Simulation summary

Formula	Symmetry	Method	Energy relative to the C2/m ordering with 67% unlike pairs [meV atom⁻¹]
Cd<sub>3</sub>ZnHg<sub>2</sub>O<sub>6</sub>	C2/c	r2SCAN meta-GGA	1.538